| Formula | Symmetry | Case | experiment | Functional | Result |
|---|---|---|---|---|---|
| W2SSe2Te | P3m1, no. 156 | - | - | HSE06@PBE | computed maximum gap around the Fermi energy 1.001 eV; computed E_gap (HOMO-LUMO) 1.001 eV |
| Al3Rh2Ir | C2/m, no. 12 | (001) surface, 6.3 Å film | - | PBE | mean density of states in a window of roughly ±0.2 eV centred on EF 0.492 states/eV per atom |
| alpha-V2O5 | Pmmn | (010) surface, 5.8 Å film | V2O5 (Pmmn): electron affinity 6.46 eV | LDA | electron affinity 5.52 eV |
| MgCd2ZnTe4 | I-4 | - | - | PBE | lattice constant a 6.485 angstrom; unit-cell edge length c 12.97 angstrom |